DFT results

* P_Cu substitution at the metastable configuration of the coincidence-site-lattice interface between Al-terminated θ-CuAl2(001) and Ta-terminated WC-type TaN(0001), A = 1.08 nm² per solute, coincidence lattice of 3:15 surface meshes, azimuthal rotation 15°, TaN strained by 0.1% and -3.7%: RPBE (remark: not checked against measurements; an idealized interface, with no sites tried inside the TaN; the clean interface may be only metastable) lowest segregation energy, referenced to a substitutional site in bulk CuAl2 (negative values favour segregation) -1.42 eV
* Ti substituting for Al at the coincidence interface of Al-terminated θ-CuAl2(001) with Ti(0001), one solute atom per 1.08 nm², matched at 3:15 surface cells, rotated by 15°, Ti strained by 0.1% and -3.6%: DFT (r2SCAN) (remark: not checked against measurements; an idealized interface, with no sites tried inside the Ti; the partner has distorted; the host has moments that may be an artifact; the interface was relaxed in a higher electronic state) lowest segregation energy, referenced to a substitutional site in bulk CuAl2 (negative values favour segregation) -0.19 eV